GaB2As3 in Imm2, (100) surface, d_slab = 3.6 Å | r²SCAN | average nearest-neighbor distance: 2.060 Å | separation of the film's two opposite outermost atomic planes: 2.123 Å | shortest interatomic distance: 1.991 Å